Within HSE06 hybrid DFT, substitutional Zn on an Si site near the amorphous SiO₂/amorphous InGaZnO₄ interface (0.8 Å from interface 2 in a-SiO₂, coordinated by 4 O) (remark: one site in one model; a metastable level; includes a wider rearrangement of the stack; not converged with the cell's size; this method missed its lab check; includes rebonding) is found to have an unrelaxed trap level (-1 → -2, initial-state geometry) above the valence band top of amorphous InGaZnO₄ of 3.19 eV, an energy gained by relaxing the defect in charge state -2 from the geometry of charge state -1 of 1.54 eV, an unrelaxed trap level (-2 → -1, initial-state geometry) above the valence band top of amorphous InGaZnO₄ of 0.49 eV, an energy gained by relaxing the defect in charge state -1 from the geometry of charge state -2 of 1.15 eV and an offset ΔQ of the potential energy minima in the configuration coordinate diagram, -1/-2 of 6.1 amu^½ Å.